Calculated properties

We ran HSE12s+SOC on a 2D form of NbVS5 (space group P21/m, No. 11) (1L) and found that its D(E) averaged from about 0.2 eV below to about 0.2 eV above E_F is 0.162 states/eV per atom. When the (100) face of Co2Pd6Ni (space group Fmmm, No. 69) (3.8 Å thin film) is calculated with DFT-PBEsol, the D(E) averaged from about 0.2 eV below to about 0.2 eV above E_F is 1.171 states/eV per atom, the spin polarization near E_F is -62.27 % and the maximum atom-resolved spin moment is 2.164 μB.